A two-dimensional structure of InGaSeTe [P3m1, #156] (1L) was studied in HISS (remark: doubtful), where its E$_{vac}$ − E$_{VBM}$ equals 5.98 eV. Within hybrid DFT (HSE06), the (010) surface of Cd4ZnS3Se2 [Cm] (6.2 Å film) is found to have a surface energy γ of 0.38 J/m2.